Simulation summary

[SnCl4(H2O)2](aq) (octahedral, singlet) was studied in ωB97M-V/SMD//B3LYP-D4 with no outer waters, where its min. Sn-Cl Wiberg bond order (WBO) equals 0.68, its maximum Sn–Cl Wiberg bond index equals 0.69 and its Sn–OH₂ bond order (Wiberg) equals 0.28.

Within ωB97M-V/SMD//B3LYP-D4 with no outer waters, [SnCl4]²⁻ in aqueous solution (distorted seesaw, singlet) is found to have a min. Sn-Cl Wiberg bond order (WBO) of 0.37 and a maximum Sn–Cl Wiberg bond index of 0.62.